We ran DFT-PBE on a 2D slab of ordered WSe1.5Te0.5 and found that its average nearest-neighbor distance ⟨dNN⟩ is 2.580 Å, its thickness excluding van der Waals radii is 3.571 Å, its cell length a is 3.380 Å, its b-axis length is 5.841 Å and its avg. NN distance at the W site (6 neighbors) is 2.599 Å.